a shorted capacitor of wurtzite Al0.67Sc0.33N (0001) between Mo(110) electrodes, 8 cation planes thick, ordered alloy with zigzag chains of the rarer cation, bcc Mo strained to fit the film, abrupt single-domain model, with 2/3 N added for each outermost cation at its top interface, at the top electrode
functional: PBEsol on r2SCAN+rVV10 geometries
remark: the same calculation in r2SCAN+rVV10 missed its lab check; an electrode reconstructed; includes any change in the interface's bonding
change in the electron barrier on polarization switching (pointing away from the electrode minus toward it): 0.11 eV

monoclinic (P21/c) Hf0.5Zr0.5O2 with Al on 6.25% of the cation sites, compensating vacancies on 1.56% of the O sites and uncompensated vacancies on 3.12% of the O sites, stress-free, one quasi-random Hf15Zr15Al2O61 cell
functional: r2SCAN+rVV10
monoclinic angle: 99.0 degrees
volume per cation site: 34.15 Å³

splitting of adsorbed RhF into rhodium and fluorine adatoms on the (111) face of rhodium already covered with 23.8 boron atoms per square nanometer, 1.01 nm² cell
functional: r2SCAN+rVV10//rev-vdW-DF2
remark: this method puts whole depositions too far uphill; the surface itself rearranges; a bond is so stretched that an adsorbate may be little more than its pieces; the layer rearranges into a lower form than its reference; an adsorbed state may be short-lived; the layer has a lower arrangement that the search missed; the slab's lower magnetic state isn't used
reaction energy (each species adsorbed separately): -1.61 eV

amorphous indium gallium zinc oxide with an atomic ratio of In:Ga:Zn = 1:1:2, O atom (bonded to 2 In and 2 Zn; 2.60 Å from the defect) at an O vacancy holding one H (charge +1; as H on metal; the missing O was bonded to 2 Ga and 1 Zn; nearest metals Ga at 1.7 Å, Ga at 1.9 Å, Zn at 2.0 Å, In at 3.2 Å and Zn at 3.4 Å)
functional: HSE06 on r2SCAN geometries
remark: such values missed their lab check; a learned potential made the glass
quadrupole coupling C_Q of ¹⁷O: 1.97 MHz

La,Al-codoped polar orthorhombic (Pca2_1) HfO$_{2}$ with La on 3.12% and Al on 3.12% of the cation sites and compensating vacancies on 1.56% of the O sites, stress-free, one quasi-random Hf30LaAlO63 cell, uniform polarization reversal with the polar and spacer layers swapping roles
functional: r2SCAN+rVV10
remark: this method missed its lab check; another path to the same state is lower; real films switch at far lower fields
intrinsic coercive field from the path's steepest slope (forward): 13.4 MV/cm
intrinsic coercive field from the path's steepest slope (backward): 13.9 MV/cm

amorphous In-Ga-Zn oxide (In:Ga:Zn = 1:3:6), Zn atom (with a share of the trapped electrons; neighbours O at 1.98, 2.04 and 2.08 Å; nearest metal Zn at 2.71 Å; 1.64 Å from the defect) at an O vacancy (charge 0; the missing O was bonded to 1 In and 2 Zn; nearest metals Zn at 1.6 Å, Zn at 1.7 Å, In at 1.9 Å, Zn at 3.0 Å and Zn at 3.0 Å)
functional: r²SCAN
remark: a learned potential made the glass
gain of s electrons in the atom's sphere (relative to the same atom without the defect): 0.05

reaction TaF* → Ta* + F* on N-terminated ε-TaN(10-11)
functional: optB88-vdW//rev-vdW-DF2
remark: this method puts whole depositions too far uphill
reaction energy (each species adsorbed separately): 0.62 eV

CF4 adsorbed on bare MgO(100), coverage 0.71 per nm², intact
functional: r2SCAN+rVV10
remark: not checked against measurements
adsorption energy (negative if bound): -0.28 eV

Ag_2 supported on single-layer h-BN, unreacted with the surface
functional: HSE06+D3(BJ)//r2SCAN+rVV10
remark: the same calculation in r2SCAN+rVV10 missed its lab check
energy of the heaped or upright form less the flat-lying form: -0.07 eV

glassy InGaZnO$_{4}$, Ga atom (neighbours O at 1.83, 1.87, 1.88 and 1.92 Å; nearest metal Zn at 2.89 Å; 2.22 Å from the defect) at an O vacancy (charge +2; the missing O was bonded to 2 In and 2 Ga; nearest metals Ga at 2.2 Å, In at 2.3 Å, Ga at 2.3 Å, In at 2.7 Å and Zn at 3.0 Å)
functional: HSE06 ΔSCF on r2SCAN geometries
remark: not checked against measurements; a learned potential made the glass; includes a lasting rearrangement of the glass; without the cell's charged background, about 0.2 eV higher per unit of positive charge
core-level Ga 2p binding-energy shift (relative to its element's mean in the defect-free film): 0.92 eV

gold (Au), r2SCAN structure
functional: LAK + Boltzmann transport with a constant mean free path
remark: the same calculation in r2SCAN missed its lab check
apparent carrier density from the size of the mean Hall coefficient at 295 K: 8.41 ×10²² cm⁻³
Hall mobility at 295 K per nm of mean free path: 0.872 cm²/(V s)

4H-silicon carbide, complex formed by B incorporated on the Si sublattice and Al incorporated on the Si sublattice (B$_{Si}$–Al$_{Si}$), 4H polytype, charge 0, Cs symmetry, atom: the defect's B, with 3 C as neighbours
functional: r²SCAN
remark: the structure may be metastable in r2SCAN
single-atom (Einstein) wavenumber (stiffest axis, with all other atoms held): 769 cm-1
single-atom (Einstein) wavenumber (middle axis, with all other atoms held): 690 cm-1
single-atom (Einstein) wavenumber (softest axis, with all other atoms held): 465 cm-1

(001) superlattice composed of the perovskites SrTiO$_{3}$ and BaZrO$_{3}$, 3 and 1 cation planes in turn, stress-free, space group Pc
functional: r2SCAN+rVV10
remark: not checked against measurements
effective coordination number of Ba: 10.6
largest displacement of Ba from its ideal site: 0.18 Å
mean bond length of Ti: 1.944 Å
shortest bond of Ti: 1.868 Å
effective coordination number of Ti: 5.4
largest displacement of Ti from its ideal site: 0.22 Å

monoclinic HfO2 (P21/c), Ti on Hf's site next to a vacancy of O, charge -2, spin 1, on the O site with 4 Hf at a mean 2.20 Å, about C1 symmetry, nucleus: O with 2 Hf at 1.98 to 2.04 Å and 1 Ti at 2.17 Å, 2.17 Å from the atom with the most spin
functional: r2SCAN on HSE06 geometries
remark: the sign means little, as η is near 1
quadrupole coupling eQVzz/h of ¹⁷O: 0.52 MHz

unsupported (011) nanosheet comprising 8 cationic layers of m-ZrO$_{2}$ (P21/c), in-plane lattice relaxed, with areas as cut, bare
functional: HSE06 on r2SCAN+rVV10 geometries
remark: not checked against measurements; the k-mesh can miss a band edge
ionisation energy (mean of both faces): 7.16 eV
electron affinity (mean of both faces): 1.79 eV
calculated band gap (counting any surface states): 5.4 eV

atomic H adsorbed on clean Ru(0001), coverage 0.99 per nm²
functional: r2SCAN+rVV10
net Bader charge on the adsorbate: -0.29 e
work function change on adsorption: 0.00 eV
magnitude of the adsorbate's Hirshfeld spin moment: 0.00 μB

gallium(III) arsenide (GaAs), B incorporated on the As sublattice (B$_{As}$), charge -2, atom: B with 4 Ga at 2.08 Å, part of the defect
functional: r²SCAN
Bader charge of B (ground state): -0.56 e

amorphous In-Ga-O with In:Ga = 1:2, O atom (bonded to 1 In and 2 Ga at 1.81 to 2.28 Å), defect-free, quenched sample 1
functional: r²SCAN
remark: such values missed their lab check; a learned potential made the glass
quadrupole coupling C_Q of ¹⁷O: 6.06 MHz
field-gradient asymmetry η: 0.42

zirconium (Zr) (P6$_{3}$/mmc, #194), O on an interstitial site at the deformation-type I2 stacking fault on (0001)
functional: PBEsol on r2SCAN geometries
remark: not checked against measurements
segregation energy (on the lowest site in the fault, negative if bound): -0.020 eV

gaseous Fe(CO)4(NH3), name: amminetetracarbonyliron
functional: ωB97M-V//ωB97X-D3(BJ)
Fe 3d share of the extra electron's orbital in the fragmented anion: 50 %
C 2p share of the extra electron's orbital in the fragmented anion: 26 %
O 2p share of the extra electron's orbital in the fragmented anion: 17 %
root-mean-square radius of the extra electron's orbital in the fragmented anion: 1.7 Å

SiHOC(CH$_{3}$)(CHC(CH$_{3}$)(O)) on the (211) surface of iridium
functional: rev-vdW-DF2
net Bader charge on the adsorbate: 0.58 e
work function change on adsorption (one adsorbate per 1.09 nm²): -0.98 eV
highest harmonic wavenumber of the adsorbate: 3061 cm-1

C2/m β-Ga$_{2}$O$_{3}$ with 2.78% I-for-O substitution (1.6×10²¹ dopants per cm³), periodic array of neutral dopants, site beside 3 Ga (1 of them tetrahedral), at the undoped r2SCAN lattice, no spin-orbit coupling
functional: r²SCAN
remark: not checked against measurements; forms that distort the whole host were lower
band velocity relative to the undoped band's (corrected for the array's band folding, at the Fermi surface): 1.01
spectral weight kept by the unfolded band (at the Fermi surface): 88 %
share of the band on I (at the Fermi surface): 1.9 %
share of the band on the replaced atom before doping (at the Fermi surface): 1.5 %

CH$_{2}$NH$_{2}$* on mixed Ru/Si-terminated RuSi(110) (CsCl structure)
functional: rev-vdW-DF2
remark: this method missed its lab check
formation energy (against CH4(g), NH3(g) and H2(g)): 0.63 eV

5-layer stack of WS2 in AbA CaC AcA CaC AcA stacking, sites lettered from the bottom, anions in capitals
functional: DFT-LDA
remark: not checked against measurements
mean electrostatic potential at layer 2's atoms minus layer 1's (from the bottom): 89.4 mV
mean electrostatic potential at layer 3's atoms minus layer 2's (from the bottom): -0.3 mV
mean electrostatic potential at layer 4's atoms minus layer 3's (from the bottom): 0.1 mV
mean electrostatic potential at layer 5's atoms minus layer 4's (from the bottom): -11.9 mV

titanium-doped P6₃mc ZnO with 2.08% substitution on the zinc sublattice (8.8×10²⁰ dopant atoms/cm³), periodic array of neutral dopants, at the undoped r2SCAN lattice, no spin-orbit coupling
functional: TASK on r2SCAN geometries
remark: the same calculation in HSE06 missed its lab check
rise of the absorption edge (undoped host with as many electrons in rigid bands): 1.584 eV
optical effective mass (undoped host with as many electrons in rigid bands): 0.506 m_e
unscreened plasma energy (undoped host with as many electrons in rigid bands): 2.19 eV

CH$_{3}$N on Si-terminated NbSi$_{2}$(10-12)
functional: r2SCAN+rVV10//rev-vdW-DF2
remark: the same calculation in rev-vdW-DF2 missed its lab check
formation energy (against CH4(g), NH3(g) and H2(g)): -0.06 eV

Σ9 (111)/(-1-15)[1-10] asymmetric tilt grain boundary in diamond-cubic C
functional: r²SCAN
remark: not checked against measurements; the boundary was relaxed in a higher electronic state
work of separation: 7.35 J/m²

amorphous In-Ga-Zn oxide (In:Ga:Zn = 1:1:4), O atom (bonded to 1 In, 1 Ga and 2 Zn; 3.42 Å from the defect) at interstitial H (charge +1; as a hydroxyl; nearest metals Zn at 2.3 Å, Ga at 2.4 Å, Ga at 2.7 Å, Zn at 2.8 Å and Zn at 3.2 Å)
functional: r²SCAN
remark: not checked against measurements; a learned potential made the glass; includes a lasting rearrangement of the glass; without the cell's charged background, about 0.2 eV higher per unit of positive charge; with the core hole its sign may differ
initial-state O 1s binding-energy shift (relative to its element's mean in the defect-free film): -0.07 eV
initial-state O 1s binding-energy shift (relative to the same atom without the defect): -0.17 eV

gas-phase dissociative electron attachment e⁻ + BMe3(NCMe) → BMe2(NCMe)⁻ + CH3, NCMe: acetonitrile
functional: r2SCAN-D4//ωB97X-D3(BJ)
remark: not checked against measurements
thermochemical threshold energy at 0 K: 1.57 eV

polar orthorhombic (Pca21) HfO2 with Sc on 6.25% of the cation sites and compensating vacancies on 1.56% of the O sites, stress-free, one quasi-random Hf30Sc2O63 cell, uniform polarization reversal with the polar and spacer layers swapping roles
functional: GGA-PBEsol
remark: not checked against measurements; another path to the same state is lower
switching barrier: 96.2 meV per formula unit

gas-phase dissociative ionization e⁻ + InH2(NHMe) → InH2 + NHMe⁺ (rearranged) + 2 e⁻
functional: ωB97M-V//ωB97X-D3(BJ)
remark: not checked against measurements
thermochemical threshold energy at 0 K: 8.90 eV

CuAu-I ordered InGaAs2 (P-4m2), vacancy of In, net spin 1 μB at charge 0 and 2 μB at charge -1
functional: HISS
remark: such values missed their lab check
relaxation energy (charge -1, from the geometry of charge 0): 0.56 eV